r²SCAN+rVV10 run on MgIn2SnN4 (Pmn21) finished: density = 6.08 g/cm³, energy above competing phases = 1 meV/atom, cohesive energy = 4.07 eV/atom